Computed values

Q: What does RPBE give for Hf diffusion along the (11-21)[1-100] symmetric tilt grain boundary in hcp Ru (remark: the same calculation in r2SCAN missed its lab check)?
A: The migration energy of the Hf–vacancy pair on Ru sites along [1-100] is 1.73 eV and the migration energy of the Hf–vacancy pair on Ru sites along [11-2-6] is 1.77 eV.